Computed values

Q: What does ωB97X-D3(BJ) give for the pre-reaction complex of the gas-phase silylation ScCl3 + SiHCl3 → Sc(SiCl3)Cl2 + HCl (2S+1 = 1)?
A: The S_rel (298 K, 1 bar, separated reactants as zero) is -150.7 J/(mol K), the r_Sc–Cl (extra reactant–reactant bond) is 2.60 angstrom, the order of the additional scandium-chlorine bond between the two reacting species from Mayer analysis is 0.38 and the total Hirshfeld charge of the reactant 1 fragment is -0.30 e.

Q: What does RPBE give for Pt ad-cluster of 2 atoms on Al(111) (best structure from the search, no reaction with the substrate) (remark: the same calculation in r2SCAN+rVV10 missed its lab check)?
A: The cluster binding energy per atom vs. separated adatoms on the surface (positive = bound) is 0.00 eV, the E_(N−1) + E1 − EN (adsorbed clusters and isolated adatom) is 0.01 eV, the ΔE per atom relative to bulk metal is -0.81 eV and the per-atom atomization energy of the supported cluster, to free atoms and the bare surface is 5.64 eV.

Q: What does B2GP-PLYP-D3(BJ)//ωB97X-D3(BJ) give for the gas-phase electron–TiOF collision process yielding the TiO⁺ fragment ion, a neutral F atom and 2 free electrons (remark: not checked against measurements)?
A: The thermodynamic energy threshold E_thr at 0 K is 12.60 eV.

Task: estimate the ωB97X-D3(BJ) result for the vapor-phase ligand metathesis of SiF4 with Si2H6 giving SiHF3 and SiH3SiH2F.
Answer: bond length r(Si–F) (reactant 1, reacting bond) 1.57 angstrom, Mayer bond order of the first reactant's reacting silicon–fluorine bond 1.20, Hirshfeld charge q_Si in reactant 1 0.69 e, length of the reacting Si–H bond in the second reactant 1.49 angstrom, second-reactant Mayer bond order for the Si–H bond that undergoes reaction 0.95 and reaction-site Si charge in the second reactant from Hirshfeld population analysis 0.2 e